Calculated properties

[r²SCAN with HSE06 band edges] CoSi2 contact on Si(100), with interfacial In (remark: this method failed its lab check): electron barrier = 0.68 eV, hole barrier = 0.43 eV
[r²SCAN+rVV10 with HSE06 band edges] Ni(100) contact on Sr3SiO(010) (remark: this method failed a lab check: a barrier's change between two metals on one substrate): electron barrier = 0.97 eV, hole barrier = -0.28 eV
[r²SCAN with HSE06 band edges] ZrNi contact on AlGaN2(000-1) (remark: this method failed its lab check): electron barrier = 1.57 eV, hole barrier = 2.61 eV
[r²SCAN with HSE06 band edges] ZrCr2 on AlGaN2(10-10) (remark: this method failed its lab check): electron barrier = 1.78 eV, hole barrier = 2.40 eV
[r²SCAN with HSE06 band edges] ErS contact on SiGe(110) (remark: this method failed its lab check; 4f levels left out): electron barrier = 0.89 eV, hole barrier = 0.15 eV
[r²SCAN+rVV10 with HSE06 band edges] Ti2AlN(0001) contact on BaCu2O2(100) (remark: this method failed a lab check: a barrier's change between two metals on one substrate): electron barrier = 0.37 eV, hole barrier = 2.21 eV
[r2SCAN meta-GGA] Se_Ge at the NiGe(101)/Ge(111) interface, 1.79×10¹⁴ per cm² (remark: an idealized interface; this method failed its lab check): electron barrier = 0.16 eV, hole barrier = 0.20 eV
[r²SCAN+rVV10 with HSE06 band edges] NbSe3(001) contact on SiGe(110) (remark: this method failed a lab check: a barrier's change between two metals on one substrate): electron barrier = 0.39 eV, hole barrier = 0.62 eV
[r²SCAN+rVV10 with HSE06 band edges] 1L-InSe/ZrC(100) interface (remark: this method failed a lab check: a barrier's change between two contacts, against spectra): electron barrier = 0.087 eV, hole barrier = 2.325 eV
[r²SCAN with HSE06 band edges] Nb3Au2 contact on AlSb(001) (remark: this method failed its lab check): electron barrier = 1.02 eV, hole barrier = 0.55 eV
[r²SCAN+rVV10 with HSE06 band edges] Cu(111) in contact with KBr(001): electron barrier = 2.36 eV
[r²SCAN with HSE06 band edges] VPt3 on O-terminated diamond(001) (remark: this method failed its lab check): electron barrier = 3.09 eV, hole barrier = 2.20 eV
[r²SCAN+rVV10 with HSE06 band edges] HfSiS(001) contact on InGaSb2(100) [zincblende (110)] (remark: this method failed a lab check: a barrier's change between two metals on one substrate): electron barrier = 0.14 eV, hole barrier = -0.03 eV
[r²SCAN+rVV10 with HSE06 band edges] La(001) on Ta2O5(100) (B-type pentoxide structure): electron barrier = 0.39 eV
[r²SCAN+rVV10 with HSE06 band edges] monolayer GaSe on Au(111) (remark: this method failed a lab check: a barrier's change between two contacts, against spectra): electron barrier = 1.082 eV, hole barrier = 1.906 eV
[r²SCAN+rVV10 with HSE06 band edges] YPd3(111) contact on Li3As(0001) (remark: this method failed a lab check: a barrier's change between two metals on one substrate): electron barrier = -0.12 eV, hole barrier = 1.20 eV